Simulation summary

[rSCAN] CsCl-type CsI (space group Pm-3m), (110) surface, 12.7 Å film (remark: doubtful: it includes the strain energy of another functional's geometry): surface energy = 0.13 J/m²
[PET-OMAD-S (machine-learned potential)] intermetallic AgAuCuSn (space group P3m1): formation energy = 0.06 eV per atom